DFT results

3R-indium(II) selenide by HSE06+D3(BJ) => calculated energy band gap 1.15 eV; vs experiment: band gap 1.25 eV (γ, single crystal, 298 K, PL peak energy, exfoliated multilayer flake about 20 nm thick, photoluminescence)
Ga$_4$Al$_3$As$_3$Sb$_4$ (R3m) by DFT-HSE06 => calculated minimum direct band gap 0.250 eV
MgCoGe (P4/nmm), +0.75% biaxial strain in the (001) plane by DFT-r2SCAN => lattice strain perpendicular to the (001) planes -0.606 %
Ir$_2$AgAuSn$_8$ (I4/mmm), sheared by +4.5% between the [001] and [100] axes by MACE-MPA-0 (machine-learned potential) (remark: without LO-TO splitting) => highest Γ-point phonon frequency 145 cm⁻¹